Crystal; System; Method; Remark; Result
interstitial hydrogen in amorphous InGaZnO4 quenched at 3 K/ps; 168-atom supercell, sample 7, EF at the CBM, referenced to ½H2; DFT-HSE06; "a learned potential made the glass; not checked against measurements"; "site-minimum formation energy, charge +1 -0.76 eV; minimum formation energy across sites in the -1 charge state, excluding non-hydride configurations at -1 0.70 eV; formation energy E_f at the most favorable site for OH with two neighboring trapped electrons at charge -1 0.14 eV"
interstitial H in amorphous Ga-Zn oxide (Ga:Zn = 1:2); 156-atom sample no. 3, Fermi level at the conduction band minimum, against ½H2; DFT-r2SCAN; "a learned potential made the glass; not checked against measurements"; "site-minimum formation energy, charge +1 -1.00 eV; minimum formation energy across sites in the -1 charge state, excluding non-hydride configurations at -1 0.38 eV"
interstitial H in amorphous In2O3; 180-atom sample no. 5, Fermi level at the conduction band minimum, against ½H2; DD-PBE0; "a learned potential made the glass; not checked against measurements"; "site-minimum formation energy, charge +1 -1.42 eV; minimum formation energy across sites in the -1 charge state, excluding non-hydride configurations at -1 0.80 eV; formation energy E_f at the most favorable site for OH with two neighboring trapped electrons at charge -1 0.03 eV"
H_i in a-In-Ga-O (In:Ga = 1:5); 180-atom supercell, sample 8, EF at the CBM, referenced to ½H2; DFT-HSE06; "a learned potential made the glass; not checked against measurements"; "site-minimum formation energy, charge +1 -0.54 eV; minimum formation energy across sites in the -1 charge state, excluding non-hydride configurations at -1 0.41 eV; formation energy E_f at the most favorable site for OH with two neighboring trapped electrons at charge -1 -0.29 eV"
O vacancy in amorphous In–Ga–Zn–O with a cation ratio In:Ga:Zn of 3:1:2; 168-atom supercell, sample 1, EF at the CBM, referenced to ½O2; DFT-HSE06; "a learned potential made the glass; not checked against measurements"; site-minimum formation energy, charge 0 2.45 eV
interstitial H in amorphous In-Ga-Zn oxide (In:Ga:Zn = 2:1:3); 162-atom sample no. 5, Fermi level at the conduction band minimum, against ½H2; HSE06 (relaxed in HSE06); "a learned potential made the glass; not checked against measurements"; "site-minimum formation energy, charge +1 -1.35 eV; minimum formation energy across sites in the -1 charge state, excluding non-hydride configurations at -1 0.48 eV; formation energy E_f at the most favorable site for OH with two neighboring trapped electrons at charge -1 0.25 eV"
an O vacancy in amorphous In-Ga-Zn oxide (In:Ga:Zn = 1:1:4); 156-atom sample no. 5, Fermi level at the conduction band minimum, against ½O2; HISS; "a learned potential made the glass; not checked against measurements; corrected for the glass's own relaxation"; site-minimum formation energy, charge +2 3.15 eV
an O vacancy in amorphous Ga2O3; 180-atom sample no. 5, Fermi level at the conduction band minimum, against ½O2; DFT-r2SCAN; "a learned potential made the glass; not checked against measurements; corrected for the glass's own relaxation"; "site-minimum formation energy, charge +2 2.95 eV; site-minimum formation energy, charge 0 2.98 eV"
interstitial H in amorphous In-Zn oxide (In:Zn = 5:1); 174-atom sample no. 2, Fermi level at the conduction band minimum, against ½H2; DFT-r2SCAN; "a learned potential made the glass; not checked against measurements"; "site-minimum formation energy, charge +1 -1.70 eV; minimum formation energy across sites in the -1 charge state, excluding non-hydride configurations at -1 1.29 eV"
an O vacancy in amorphous In-Ga-Zn oxide (In:Ga:Zn = 1:3:2); 168-atom sample no. 1, Fermi level at the conduction band minimum, against ½O2; DFT-r2SCAN; "a learned potential made the glass; not checked against measurements; corrected for the glass's own relaxation"; site-minimum formation energy, charge +2 2.44 eV
H_i in a-Ga-Zn-O (Ga:Zn = 1:1); 162-atom supercell, sample 1, EF at the CBM, referenced to ½H2; HSE06 (relaxed in HSE06); "a learned potential made the glass; not checked against measurements"; "site-minimum formation energy, charge +1 -0.41 eV; minimum formation energy across sites in the -1 charge state, excluding non-hydride configurations at -1 -0.21 eV"
interstitial H in amorphous In-Ga-Zn oxide (In:Ga:Zn = 2:3:1); 174-atom sample no. 8, Fermi level at the conduction band minimum, against ½H2; DFT-HSE06; "a learned potential made the glass; not checked against measurements"; "site-minimum formation energy, charge +1 -0.96 eV; minimum formation energy across sites in the -1 charge state, excluding non-hydride configurations at -1 0.55 eV; formation energy E_f at the most favorable site for OH with two neighboring trapped electrons at charge -1 -0.07 eV"
interstitial H in amorphous In-Ga-Zn oxide (In:Ga:Zn = 2:2:1); 168-atom sample no. 6, Fermi level at the conduction band minimum, against ½H2; DFT-r2SCAN; "a learned potential made the glass; not checked against measurements"; "site-minimum formation energy, charge +1 -1.31 eV; minimum formation energy across sites in the -1 charge state, excluding non-hydride configurations at -1 0.61 eV"
O vacancy in amorphous In–Ga–Zn–O with a cation ratio In:Ga:Zn of 3:2:1; mean across samples, EF at CBM, reservoir ½O2; HISS; "a learned potential made the glass; not checked against measurements"; "site-minimum formation energy, charge +2 2.83 eV; site-minimum formation energy, charge 0 2.68 eV"
an O vacancy in amorphous In-Ga oxide (In:Ga = 1:2); 180-atom sample no. 7, Fermi level at the conduction band minimum, against ½O2; DFT-HSE06; "a learned potential made the glass; not checked against measurements"; "site-minimum formation energy, charge +2 1.99 eV; site-minimum formation energy, charge 0 2.40 eV"
H_i in a-Ga-Zn-O (Ga:Zn = 5:1); 174-atom supercell, sample 1, EF at the CBM, referenced to ½H2; DD-PBE0; "a learned potential made the glass; not checked against measurements"; "site-minimum formation energy, charge +1 -0.07 eV; minimum formation energy across sites in the -1 charge state, excluding non-hydride configurations at -1 -0.24 eV"